Computed values

Compound; Symmetry; Case; Functional; Ionization energy [eV]
KBrF6; R-3m; (11-20) surface, 11.5 Å film; optPBE-vdW; 8.45